First-principles data

clean W(110) surface, HfI4 adsorbed on a full inhibitor layer of butylphosphonic acid (bound by BuPO3H2 → PC4H10O3* + ½ H2; 5.4 per nm²), less one molecule per cell,, supercell area of 1.48 nm²; transition-state theory on optB88-vdW//r²SCAN+rVV10 (remark: not checked against measurements; the reference layer relaxed to a lower form; with estimated vibrations); k_B T² d ln k_des/dT for molecular desorption at 250 °C: 0.66 eV; lg(k_des/s⁻¹), molecular desorption, T = 150 °C: 9.9; lg(k_des/s⁻¹), molecular desorption, T = 250 °C: 11.5; lg(k_des/s⁻¹), molecular desorption, T = 350 °C: 12.5